Calculations on the (110) surface of Fe3CoPt4 [P4/mmm] (5.7 Å film) with HISS (remark: doubtful: the cells may be in different spin or electronic states, so their differences needn't come from the stated change) yield a net moment of 1.80 μB per atom.

With HSE, we obtain for the (010) surface of Sc3GeTe2 [C2/c] (6.0 Å film) a density of states within about 0.2 eV of the Fermi level of 0.393 states/eV per atom.

With HSE, we obtain for Pd at the Ir position (Pd_{Ir}) in Sr2Ca6Ir [Fm-3m] (1 out of 4) a density of states within about 0.4 eV of the Fermi level of 0.769 states/eV per atom.

With GGA-PBEsol, we obtain for Li2ZnSiSe2Te2 [C2] an energy of formation of -0.63 eV per atom.

Calculations on a (010) slab of W4Mo2C3 [Cm] (d_slab = 18.0 Å) with BEEF-vdW (remark: doubtful: it includes the strain energy of another functional's geometry) yield a surface energy of 3.19 J/m².

With HSEsol, we obtain for Hf5NbN6 [P-6m2] a density of states within about 0.4 eV of the Fermi level of 0.210 states/eV per atom.

With GGA-PBEsol, we obtain for neutral Rh on the Y site (Rh_{Y}) in Y2Rh3Si [P63/mmc] (relative to the pure elements, supercell of 36 atoms) a defect formation energy of 1.79 eV.

With HSE, we obtain for AgCu2PS4 [Pmn21] a computed band gap of 2.57 eV.

With HSE, we obtain for a neutral Ga monovacancy (V_{Ga}) (site 3 of 6) in Ga2NAs [Pm] (24 atoms per supercell) a density of states within about 0.4 eV of the Fermi level of 0.148 states/eV per atom.

Calculations on ScInTe2 [R-3m] with r²SCAN (remark: without LO-TO splitting) yield a top optical phonon of 236 cm⁻¹.

Calculations on the (10-10) surface of CaAg4ZnGa2 [R-3m] (6.4 Å film) with HSE yield a computed band gap of 0.00 eV.

With HSE, we obtain for Nb2Si3C5 [P3m1] an energy of formation of 0.04 eV per atom.